According to r²SCAN+rVV10, initially bare 4H-SiC(11-20) after adsorption of 3.7 O per nm² (1.07 nm² supercell) (remark: a lower structure may exist; a rebuilt layer, which a real surface needn't reach) has a number of broken back bonds per cell of 10.